First-principles data

TaVFe (space group Amm2) by PBE => formation enthalpy -0.22 eV/atom
In2ScTiO6 (space group I4/m) by PBE => formation enthalpy -2.17 eV/atom